Computed values

r²SCAN+rVV10 predicts that the TaO2(100) (P42/mnm)/Lu2O3(110) (Ia-3) interface (remark: this method failed a lab check: work of separation) has a work of separation of 2.16 J/m².
r²SCAN+rVV10 gives the CaTe(100) (Fm-3m)/InSb(110) (F-43m) interface a work of separation of 0.431 J/m², a shortest distance across of 3.14 Å and an interface dipole of -0.756 eV.